DFT results

the reaction MoH2Cp2* → MoH2(Cp)* + (Cp)* on Mo(110) precovered with 11.4 NH per nm², 1.75 nm² cell; optB88-vdW//rev-vdW-DF2 (remark: the same calculation in rev-vdW-DF2 missed its lab check on clean surfaces' barriers); transition-state energy relative to the gas-phase reactant 0.96 eV
amorphous phase of In-Ga-Zn-O with 1:3:2 cation stoichiometry, O atom (bonded to 2 Ga and 1 Zn; 3.03 Å from the defect) at an O vacancy holding one H (charge -1; as H on metal; the missing O was bonded to 2 Ga and 1 Zn; nearest metals Ga at 1.5 Å, Ga at 1.6 Å, Zn at 2.0 Å, Ga at 3.5 Å and Zn at 3.5 Å); r2SCAN (remark: such values missed their lab check; a learned potential made the glass; metals trap two of the electrons, and in HSE06 such forms are almost never as stable as charge +1; the sign means little, as η is near 1); oxygen-17 quadrupolar coupling C_Q -3.74 MHz; EFG asymmetry parameter η 0.96
hydroxylated (0001) slab of wurtzite ZnO (bridging OH: 5.6 nm⁻²), surface Zn atom (bonded to 4 O; 1.3 Å below the adsorbate-free surface's top heavy atom; one of 4 alike) beside reacted GaEt3 (split into C4H10Ga (on O) and C2H5 (on Zn)), adsorbate coverage of 0.92 per nm²; PBEsol ΔSCF on r2SCAN+rVV10 geometries (remark: its lab check passed, but had no case like this; the slab has an unscreened polarization field; the slab's own field lowers the top's lines by roughly 0.2 eV against the substrate's; other products may be lower); Zn 2p3/2 relative binding energy (substrate line set to zero) 0.40 eV
SiH3CH3* → SiH2CH3* + H* on CoSi2(111), Si-terminated, 5.4 CH3 nm⁻² precoverage, A = 1.12 nm²; r2SCAN+rVV10//rev-vdW-DF2 (remark: the same calculation in rev-vdW-DF2 missed its lab check on clean surfaces' barriers; the surface itself rearranges; DFT didn't follow the whole path; it binds differently on the clean surface); transition-state destabilization relative to the clean surface, both energies referenced to the gas (positive = less stable) 0.35 eV